DFT results

Y3Rh4In7 (space group C2/m) by r2SCAN => (ρλ)_max (worst transport axis) 37.0 ×10⁻¹⁶ Ω m²